{"formula": "Cd3SnTe4", "sg": "Pm-3m", "xc": "HSE06", "remark": "doubtful: it includes the strain energy of another functional's geometry", "ΔE_f [eV/atom]": -0.4}